At the HSE06 level, Zn_Al–Zn_Al in aluminum nitride (AlN) (charge +1, spin 3/2, about Cs symmetry, nucleus: N with 3 Al at 1.89 to 1.91 Å and 1 Zn at 2.17 Å, with the most spin, mean of 2 alike) shows a nitrogen-14 hyperfine interaction tensor eigenvalue closest to zero of -3.89 MHz, a ¹⁴N HFC principal value Aii (second largest in magnitude) of -4.28 MHz, a largest-magnitude principal component of the nitrogen-14 hyperfine interaction of 24.0 MHz and a core-polarization correction to the ¹⁴N Fermi-contact hyperfine coupling of -9.46 MHz.